DFT results

| compound | symmetry | theory | result |
|---|---|---|---|
| orthorhombic Ni2ZrGe | Cmcm | r2SCAN meta-GGA | bare Drude plasma energy 3.82 eV; lowest principal unscreened plasma frequency 2.69 eV; energy of the lowest plasmon mode 17.61 eV; plasmonic quality factor −ε_1/ε_2 at 633 nm 0.05; solar-weighted absorptance of an optically thick sample 43 %; visible transmittance T_vis at a film thickness of 10 nm 22 % |
| VCrCo | P4/nmm | r2SCAN meta-GGA | bare Drude plasma energy 2.90 eV; lowest principal unscreened plasma frequency 1.66 eV; energy of the lowest plasmon mode 16.57 eV; solar-weighted absorptance of an optically thick sample 41 %; visible transmittance T_vis at a film thickness of 10 nm 12 %; hyperbolic bandwidth 0.00 eV |
| rhombohedral BiZnF6 | R-3 | r2SCAN meta-GGA | bare Drude plasma energy 2.09 eV; lowest principal unscreened plasma frequency 1.95 eV; energy of the lowest plasmon mode 1.26 eV; onset of interband transitions 1.90 eV; extent of the optically clear region above the plasmon energy 0.64 eV; solar-weighted absorptance of an optically thick sample 77 % |
| tetragonal NbCoGa5 | P4/mmm | r2SCAN meta-GGA | bare Drude plasma energy 4.95 eV; lowest principal unscreened plasma frequency 3.32 eV; energy of the lowest plasmon mode 15.54 eV; solar-weighted absorptance of an optically thick sample 43 %; visible transmittance T_vis at a film thickness of 10 nm 24 %; hyperbolic bandwidth 0.00 eV |
| hexagonal SnTa3S6 | P63/mcm | r2SCAN meta-GGA | bare Drude plasma energy 2.37 eV; lowest principal unscreened plasma frequency 0.66 eV; energy of the lowest plasmon mode 20.58 eV; onset of interband transitions 0.40 eV; solar-weighted absorptance of an optically thick sample 67 %; visible transmittance T_vis at a film thickness of 10 nm 46 % |
| orthorhombic Ba3Ga5 | Cmcm | r2SCAN meta-GGA | bare Drude plasma energy 2.58 eV; lowest principal unscreened plasma frequency 1.94 eV; energy of the lowest plasmon mode 10.54 eV; solar-weighted absorptance of an optically thick sample 51 %; visible transmittance T_vis at a film thickness of 10 nm 26 %; hyperbolic bandwidth 0.00 eV |
| monoclinic Ca3Cu2Au4 | C2/m | r2SCAN meta-GGA | bare Drude plasma energy 4.86 eV; lowest principal unscreened plasma frequency 3.79 eV; energy of the lowest plasmon mode 8.17 eV; plasmonic quality factor −ε_1/ε_2 at 633 nm 0.39; solar-weighted absorptance of an optically thick sample 38 %; visible transmittance T_vis at a film thickness of 10 nm 34 % |
| monoclinic Y6BiAs3P2 | C2/m | r2SCAN+rVV10 | bare Drude plasma energy 1.89 eV; lowest principal unscreened plasma frequency 1.83 eV; energy of the lowest plasmon mode 16.12 eV; solar-weighted absorptance of an optically thick sample 63 %; visible transmittance T_vis at a film thickness of 10 nm 41 %; hyperbolic bandwidth 0.00 eV |